First-principles data

[r2SCAN+rVV10] Mo-site Re in free-standing MoSi₂N₄ single layer (remark: a shallow level, mostly set by the cell's size; depends on the cell's size; such values missed their lab check): transition level above valence band (+1/0) = 1.43 eV, transition level below conduction band (+1/0) = 0.47 eV, transition level relative to the vacuum level (+1/0) = -4.04 eV
[r2SCAN+rVV10] sulfur adatom on free-standing monolayer hexagonal BN (remark: such values missed their lab check): transition level above valence band (0/-1) = 3.06 eV, transition level relative to the vacuum level (0/-1) = -2.98 eV